{"formula": "orthorhombic Ni3Sb2", "sg": "Ibam", "xc": "r²SCAN", "EFG Vzz (Sb) [×10²¹ V/m²]": 9.25, "asymmetry parameter η of the Sb EFG tensor": 0.16, "modulus of the antimony nuclear quadrupole coupling e²Qq/h [MHz]": 122, "highest ν_NQR(Sb) [MHz]": 36.3}
{"formula": "Tl2TaCl4F2", "sg": "C2/m", "xc": "r2SCAN+rVV10", "EFG Vzz (F) [×10²¹ V/m²]": 1.33, "asymmetry parameter η of the F EFG tensor": 0.14}
{"formula": "hexagonal PdNiLa2Ge2", "sg": "P-6m2", "xc": "r²SCAN", "EFG Vzz (La) [×10²¹ V/m²]": -7.39, "asymmetry parameter η of the La EFG tensor": 0.00, "modulus of the lanthanum nuclear quadrupole coupling e²Qq/h [MHz]": 36.8, "highest ν_NQR(La) [MHz]": 7.89, "EFG Vzz (Ni) [×10²¹ V/m²]": 3.22, "asymmetry parameter η of the Ni EFG tensor": 0.00}
{"formula": "orthorhombic Bi2MgCaBa", "sg": "Cmc21", "xc": "r2SCAN+rVV10", "EFG Vzz (Ba) [×10²¹ V/m²]": -2.85, "asymmetry parameter η of the Ba EFG tensor": 0.93, "modulus of the barium nuclear quadrupole coupling e²Qq/h [MHz]": 16.3, "highest ν_NQR(Ba) [MHz]": 9.23, "EFG Vzz (Ca) [×10²¹ V/m²]": 1.17, "asymmetry parameter η of the Ca EFG tensor": 0.19}